Calculated properties

Mo(110)/bcc-Ta(110) (coincidence interface, interfacial solute: Fe), one solute atom per 0.63 nm², with Ta strained 1.1% and 1.1% to fit a 9:8 surface-cell match at 19.5° rotation by r2SCAN meta-GGA (remark: this method missed its lab check; an idealized interface, with no sites tried inside the Ta; an atom of the conductor has entered the other material) -> Rice-Wang change in cleavage work per impurity atom (negative when embrittling), impurity left on the Mo side of the cleaved interface -0.51 eV, work of separation with solute minus that without, per area (solute on the Mo side of the fracture) -0.13 J m⁻²
free-standing ZrO₂ slab (parent phase: polar orthorhombic Pca21, orientation: (010), cation layers: 6), polarization along c, HCl adsorbed on both sides, 1 per side per 27 Å² surface cell by one-shot HSE06 on r2SCAN+rVV10 orbitals and geometries (remark: not checked against measurements; the bare film is only metastable) -> binding energy per adsorbed HCl relative to the pristine film (negative for favorable binding) -1.858 eV
wurtzite ZnO co-doped with Na (25% of cation sites) and Al (25% of cation sites), 0 GPa, Zn₂₄Na₁₂Al₁₂O₄₈ quasirandom supercell, single configuration by HSE06 hybrid DFT (remark: the same calculation in r2SCAN+rVV10 missed its lab check) -> in-plane optical dielectric constant (perpendicular to c) 3.10, out-of-plane optical dielectric constant (parallel to c) 3.14
ferroelectric LiTaO₃, Pd(Ta) by DD-RSH-CAM (remark: less sure for a partly filled d or f shell; an unsure finite-size correction; a charge may not be stable) -> transition level ε(4−/5−) measured from the VBM 5.82 eV, transition level ε(4−/5−) measured down from the CBM 0.72 eV
CH₃OH* → CH₃O* + H* on Ir(211) precovered with 1.6 hfac nm⁻², 1.82 nm² cell, hfac: hexafluoroacetylacetonate by harmonic transition-state theory on RPBE//rev-vdW-DF2 (remark: any barrier to entering the layer is left out) -> base-10 logarithm of the reaction probability per incident gas molecule at 300 °C, if not blocked by the layer -2.7
BN (space group F-43m), Mn on B's site, net spin 3 μB at charge +1 and 4 μB at charge 0, in a metastable form at charge +1 by HISS (remark: this method missed its lab check) -> transition level ε(+/0) measured from the VBM 1.71 eV, transition level ε(+/0) measured down from the CBM 4.95 eV
reaction SiH3CH3* → CH3* + SiH3* on Ni/Si-terminated NiSi(111) precovered with 1.9 (EtCp) per nm², 1.54 nm² of surface per periodic cell by rev-vdW-DF2 (remark: this method missed its lab check on clean surfaces' barriers; only an estimate, as no saddle converged) -> transition-state energy relative to the adsorbed reactant 0.91 eV, reverse activation barrier from the separately adsorbed products 2.08 eV, saddle-point energy with respect to the gaseous reactant 0.58 eV
MgO, Al(Mg)–Ti(Mg) center, charge +1, spin 1, about C2v symmetry, nucleus: Mg with 6 O at 2.09 to 2.30 Å, 2.98 Å from the atom with the most spin, mean of 2 alike by PBEsol on HSE06 geometries -> ²⁵Mg NQCC 5.52 MHz, integrated spin magnetization in the atom's Voronoi volume 0.016 electrons
TiBr₄* + SiH₃* → TiBr₃* + SiH₃Br* over Si/Ti-terminated C54 TiSi₂(131), with the axes ordered a < b < c by harmonic transition-state theory on optB88-vdW//rev-vdW-DF2 (remark: the same calculation in rev-vdW-DF2 missed its lab check on barriers; a lower path, on which other bonds change too, may exist) -> log10(k_f/s⁻¹) at 200 °C, per site at unit coverages 2.8, log10(k_f/s⁻¹) at 300 °C, per site at unit coverages 4.6, log10(k_f/s⁻¹) at 400 °C, per site at unit coverages 5.9, log10 of the reverse rate coefficient in s⁻¹ per surface site at 300 °C, for unit coverages of the reacting species 5.3
O_i near the interfaces of the HfO₂/SiO₂/Si(110) stack, 7.1 Å into the Si from interface 1, the upper (110) face of Si against SiO2, bonded to 2 Si at charge 0 by HISS (remark: one site in one model; shallow levels aren't counted) -> single stable charge state over the full range of E_F in the Si gap 0.00 e
hydroxylated β-Ga₂O₃(010) surface (5.8 terminal OH nm⁻², 5.8 bridging OH nm⁻²), reaction OH* + AcOH → OAc* + H2O (surface group's replacement), cell cross-section 1.37 nm² parallel to the surface by ωB97M-V//r2SCAN+rVV10 (remark: not checked against measurements) -> adsorption energy prior to reaction, negative for binding -1.28 eV, reaction energy ΔE, separated reactants → separated products -0.68 eV, ΔE_rxn from the separated reactants to the adsorbed products, prior to desorption -1.28 eV, E_des of the gaseous product 0.60 eV
homogeneous gas reaction SiH(CH₃)₃ + NH₂ → SiH(CH₂)(CH₃)₂ + NH₃ (abstraction route) by CCSD(T)//ωB97X-D3(BJ) (remark: the same calculation in ωB97M-V missed its lab check on activation energies) -> 298 K activation enthalpy for the doublet channel measured from the separated-reactant asymptote 34.7 kJ/mol
clean Ta(110) single-crystal surface, ordered monolayer of the thiol C7H8S (R-SH → RS* + ½ H2, R = benzyl), coverage 4.35 molecules nm⁻², 2 per surface cell by r2SCAN+rVV10 on rev-vdW-DF2 geometries (remark: not checked against measurements) -> bare-substrate work function 5.01 eV
a-In-Ga-O (cation ratio In:Ga = 2:1), In atom (bonded to 5 O; 3.57 Å from the defect) at an O vacancy holding two H (charge +2; as one H on metal and a hydroxyl; the missing O was bonded to 2 In and 1 Ga; nearest metals Ga at 1.9 Å, In at 2.2 Å, In at 2.2 Å, In at 3.4 Å and In at 3.7 Å) by LAK on r2SCAN geometries (remark: such values missed their lab check, which had only other elements; a learned potential made the glass) -> ¹¹⁵In C_Q -172 MHz
a-InGaZnO (In:Ga:Zn = 2:1:1), Zn atom (bonded to 4 O; 3.44 Å from the defect) at an O vacancy with one H 3.1 Å away (charge -1; as H on metal; the missing O was bonded to 1 Ga and 2 Zn; the metals nearest to the vacant site are Zn at 1.6 Å, Ga at 1.6 Å, Zn at 2.2 Å, Zn at 2.6 Å and In at 3.3 Å) by HSE06 on r2SCAN geometries (remark: such values missed their lab check; a learned potential made the glass; the structure isn't a minimum in HSE06; it may ionize in a larger cell; metals trap two of the electrons, and in HSE06 such forms are almost never as stable as charge +1) -> ⁶⁷Zn C_Q -10.9 MHz
reaction of IrClF₅ with HCl to form IrCl₂F₄ and HF in the gas phase by CCSD(T)//ωB97X-D3(BJ) (remark: the same calculation in ωB97M-V missed its lab check on activation energies; one step's saddle wasn't found in DFT; strong spin-orbit coupling is left out; its basis overbinds saddles with such heavy atoms, so the barrier is probably too low) -> enthalpy of TS 2 of 2 at 298 K relative to the separated reactants, quartet surface 63.4 kJ/mol